Crystal  Space group  System  experiment  Theory  Remark  Result
Ba4Nb25O40  P2/m  -  -  DFT (PBEsol)  -  K_0 186 GPa
trigonal magnesium tantalum sulfide MgTa2S4  No. 164  -  -  r2SCAN+rVV10 with the gap of HSE06, with independent particles  -  optical constant k of the film at 365 nm 1.28; 365 nm refractive index (RI) of the film 3.40
tetragonal Hf2Zn intermetallic  No. 139  -  -  linear response in r2SCAN  -  electron-phonon coupling strength 0.46
hexagonal AsSc2Se  No. 194  (10-12) facet  -  DFT (r2SCAN)  -  work function φ 2.9 eV
tetragonal platinum(II) sulfide (PtS)  No. 84  -  PtS (P42/mmc): optical gap = 0.8 eV (298 K); PtS (tetragonal, B17, P42/mmc): band gap = 0.64 eV (polycrystal, thermal gap, p-type)  hybrid DFT (HSE06)  -  calculated minimum direct energy gap 1.36 eV; calculated band gap with SOC 1.19 eV
orthorhombic silver selenide Ag2Se3  No. 43  -  -  r2SCAN+rVV10  -  formation energy per atom 0.0 eV atom⁻¹
1T-TiTe2  P-3m1  -  -  G0W0@r2SCAN  -  inelastic lifetime τ of 2 eV electrons in the G0W0 approximation 3.1 fs; G0W0 electron inelastic mean free path at 2 eV 0.8 nm; G0W0 electron inelastic mean free path at 5 eV 1.7 nm; G0W0 hole lifetime at 2 eV 7.2 fs; inelastic scattering length of holes at 2 eV in the G0W0 approximation 3.23 nm
cubic uranium trisilicide (USi3)  No. 221  -  -  DFT (r2SCAN)  -  total magnetic moment per atom 0.0 Bohr magnetons per atom
AlNZr2 MAX phase  -  (21-30) facet  -  DFT (r2SCAN)  -  surface energy per unit area 1.9 J m-2
orthorhombic potassium aurate (KAuO2)  No. 47  -  -  r2SCAN+rVV10  -  G-modulus 28 GPa; Young's modulus E 73 GPa
KVO2(SO4)  P212121  -  -  r2SCAN+U  -  volumetric mass density 2.89 g/cm³; formation energy with respect to competing phases -4 meV atom⁻¹
monoclinic thallium vanadium oxide TlV4O8  No. 8  -  -  r2SCAN+U  -  total magnetic moment per atom 0.4 Bohr magnetons per atom
tetragonal zinc beryllium telluride ZnBeTe2  No. 115  -  -  r2SCANh, of the electrons alone, at long wavelengths  -  birefringence Δn 0.016; refractive index (RI) 2.654
orthorhombic MgIrZn2 intermetallic  No. 63  -  -  DFT (r2SCAN)  -  total magnetic moment per atom 0.0 Bohr magnetons per atom
hexagonal strontium calcium yttrium oxide SrCa2Y6O12  No. 174  -  -  r2SCAN, from the elastic constants  -  polycrystalline longitudinal sound velocity 6.49 km s⁻¹; transverse elastic wave velocity v_t of the polycrystalline material 3.65 km s⁻¹; θ_D from the elastic constants C_ij 498 K
tetragonal holmium manganese aluminum carbide HoMn2Al2C  No. 123  -  -  DFT (r2SCAN)  4f moments left out  total magnetic moment per atom 0.0 Bohr magnetons per atom
rhombohedral ClGe  No. 166  temperature: 300  -  HSE06+D3  -  largest eigenvalue of the κ_l tensor at 300 K (HSE06 + BTE) 2.42 W/mK; mean lattice contribution to the thermal conductivity at 300 K with all elements monoisotopic (Boltzmann equation, HSE06) 1.80 W/mK; proportion of heat-carrying phonon scattering due to 4-phonon interactions at 300 K (Peierls-Boltzmann equation, HSE06 hybrid functional) 43.0 %; cutoff MFP giving half of the total lattice thermal conductivity at 300 K by the BTE with the HSE06 hybrid functional 5.3 nm
orthorhombic Au4In3Sn intermetallic  No. 25  -  -  r2SCAN+rVV10  -  volumetric mass density 12.48 g/cm³; formation energy with respect to competing phases 10 meV atom⁻¹; cohesive energy per atom 3.56 eV atom⁻¹; electronic density of states at the Fermi level N(E_F) 0.29 per eV per atom
HgCd2S3  Fdd2  -  -  r2SCANh  -  formation energy per atom -0.6 eV atom⁻¹
monoclinic lanthanum molybdenum nitride LaMoN3  No. 15  -  -  hybrid DFT (HSE06)  -  calculated minimum direct energy gap 3.11 eV
cubic gallium aluminum antimonide Ga7AlSb8  No. 216  -  -  r2SCAN+rVV10  -  volumetric mass density 5.42 g/cm³; formation energy with respect to competing phases 1 meV atom⁻¹; cohesive energy per atom 3.17 eV atom⁻¹
LaAu2Al3  P6/mmm  (11-20) surface  -  DFT (r2SCAN)  -  work function φ 4.2 eV
MgV2O5  Cmcm  (011) surface  -  r2SCAN+rVV10  -  surface energy per unit area 0.9 J m-2
tetragonal Zr2Zn intermetallic  No. 139  -  -  r2SCAN, from the optical spectrum  -  plasma frequency ω_p of the free electrons 4.08 eV